Simulation summary

Compound, Space group, Case, Functional, Remark, Result
Hf atom inserted into amorphous Hf41Si11N48, -, "inserted into the largest voids, then relaxed, average over sites", PBEsol on r2SCAN geometries, not checked against measurements; a learned potential made the glass, E_sol vs. bulk Hf -0.34 eV
CMo, P-6m2, carbon-site indium (InC), r2SCAN, not checked against measurements, "heat of solution of indium (references: bulk In, diamond-phase carbon) 9.35 eV"
Ni, Fm-3m, "iodine interstitial defect (I_i), spin-polarized FM, ground-state site, I referenced to HI with H2 released", r2SCAN on rescaled RPBE geometries, "not checked against measurements; the lowest interstitial has a host atom off its site, which may take a high barrier to reach; in the undisturbed crystal it would dissolve less, bind to vacancies more strongly and perhaps move faster; the small cell strains the interstitial, raising its energy; this functional tends to overestimate metals' moments", heat of solution without zero-point correction 7.83 eV; energy of solution E_sol corrected for zero-point vibrations using RPBE frequencies 7.85 eV
amorphous GeSe, -, "one H2 molecule, at one cell's lowest site, centred 3.42 Å from the nearest atom of the undisturbed glass, closest contact H to Se 3.21 Å", rev-vdW-DF2 on r2SCAN+rVV10 geometries, not checked against measurements; a learned potential made the glass, "ΔE_sol (free gas → dissolved state, negative if exothermic) -0.13 eV"
Al3Ru2, I4/mmm, ruthenium-site gallium (GaRu), PBEsol on r2SCAN geometries, not checked against measurements, solution energy of Ga relative to bulk Ga and bulk Ru 1.61 eV
B2Zr, P6/mmm, "boron-site tin (SnB), chemical potentials bounded by the elemental phases or spontaneous vacancy formation, competing compounds not considered", PBEsol on r2SCAN geometries, not checked against measurements; may not be converged with the cell's size, "Sn impurity formation energy in the Zr-rich limit, referenced to bulk Sn 5.18 eV; Sn impurity formation energy in the B-rich limit, referenced to bulk Sn 6.80 eV"
NiSi2, Fm-3m, silicon-site manganese (MnSi), optB86b-vdW on r2SCAN geometries, not checked against measurements, solution energy of Mn relative to bulk Mn and bulk Si -0.04 eV
Fe, Im-3m, "B at a vacancy trap site, FM state, 14-fold Fe coordination of B, including vacancy formation, μ(B) from α-rhombohedral B", RPBE, not checked against measurements, heat of solution without zero-point correction 0.65 eV
CW2, P-31m, "tungsten-site rhodium (RhW), chemical potentials bounded by the elemental phases or spontaneous vacancy formation, competing compounds not considered", r2SCAN, not checked against measurements, "Rh impurity formation energy in the W-rich limit, referenced to bulk Rh 0.58 eV; Rh impurity formation energy in the C-rich limit, referenced to bulk Rh 0.54 eV"
Nb₂N, P3̄1m, "Au substituting for N, energetically preferred site among the inequivalent ones", RPBE on r2SCAN geometries, not checked against measurements, E_sol(Au) vs. bulk Au and N2 7.39 eV
B2Ta, P6/mmm, palladium interstitial defect (Pd_i), r2SCAN, not checked against measurements; the ideal crystal is unstable in this method; it pushes an atom of B off its site, E_sol(Pd) vs. bulk Pd 6.64 eV
an extra Mg atom in amorphous Ga2O3, -, "charge +2, Fermi level at mid-gap, mean over cells' lowest sites", DD-PBE0 on r2SCAN geometries, not checked against measurements; a learned potential made the glass, dissolution energy with respect to a free Mg atom -6.99 eV
Ge atom inserted into amorphous Ti35Al15N50, -, "inserted into the largest voids, then relaxed, average over sites", RPBE on r2SCAN geometries, not checked against measurements; a learned potential made the glass, E_sol vs. bulk Ge 1.49 eV
NZr, Fm-3m, "nitrogen-site bismuth (BiN), chemical potentials bounded by the elemental phases or spontaneous vacancy formation, competing compounds not considered", optB86b-vdW on r2SCAN geometries, not checked against measurements, "Bi impurity formation energy in the Zr-rich limit, referenced to bulk Bi 7.78 eV; Bi impurity formation energy in the N-rich limit, referenced to bulk Bi 10.60 eV"
W, Pm-3n, "Rh on W's site, the lowest of the inequivalent sites", PBEsol on r2SCAN geometries, not checked against measurements, E_sol(Rh) vs. bulk Rh -0.15 eV
Ni2Si, Pnma, "nickel-site rhenium (ReNi), lowest-energy inequivalent site, rich limits bounded by the elemental phases or spontaneous vacancy formation, competing compounds not considered", PBEsol on r2SCAN geometries, not checked against measurements, "Re impurity formation energy in the Ni-rich limit, referenced to bulk Re 1.16 eV; Re impurity formation energy in the Si-rich limit, referenced to bulk Re 0.22 eV"